compound; case; functional; vertical ionization energy from occupied level 1 (counted from the HOMO, degenerate levels as one) [eV]; vertical ionization energy from occupied level 2 (counted from the HOMO, degenerate levels as one) [eV]; vertical ionization energy from occupied level 3 (counted from the HOMO, degenerate levels as one) [eV]; vertical ionization energy from occupied level 4 (counted from the HOMO, degenerate levels as one) [eV]; vertical ionization energy from occupied level 5 (counted from the HOMO, degenerate levels as one) [eV]; vertical ionization energy from occupied level 6 (counted from the HOMO, degenerate levels as one) [eV]
gaseous i-C4H10; name: isobutane; G0W0@ωB97X-D3(BJ)//ωB97X-D3(BJ); 11.9; 11.9; 13.2; 13.7; 15.1; 16.0